Simulation summary

Within r2SCAN, rutile niobium dioxide is found to have a density of states within about 0.2 eV of the Fermi level of 0.493 states/eV per atom.

A 2D sheet of TaWSe<sub>4</sub> was studied in r2SCAN, where its density of states within about 0.2 eV of the Fermi level equals 0.477 states/eV per atom.

cubic Laves phase LuAl2 in Fd-3m (+0.75% biaxial strain in the (001) plane) was studied in PBE, where its density of states within about 0.2 eV of the Fermi level equals 0.592 states/eV per atom, its energy relative to the unstrained cell equals 1.345 meV/atom and its mean in-plane stress, positive in tension equals 1.442 GPa.

FeNiP2Br2 in Pm (at 3 GPa) was studied in vdW-DF-C09, where its density of states within about 0.2 eV of the Fermi level equals 0.523 states/eV per atom.

hexagonal In<sub>2</sub>Bi in P6/mmm, hexagonal was studied in PBE (remark: doubtful), where its density of states within about 0.2 eV of the Fermi level equals 0.430 states/eV per atom.

Within optB88-vdW, hexagonal close-packed niobium metal is found to have a density of states within about 0.2 eV of the Fermi level of 1.443 states/eV per atom, a mean Fermi velocity of 4.524 10⁵ m/s and an energy relative to the bcc structure of 291.7 meV/atom.

A sheet of GeSb2S4 (on the lattice of GeSb2Se4) was studied in PW91 (remark: doubtful), where its density of states within about 0.2 eV of the Fermi level equals 0.139 states/eV per atom.

Within LDA, monoclinic CuZr in Cm, monoclinic is found to have a density of states within about 0.2 eV of the Fermi level of 1.055 states/eV per atom.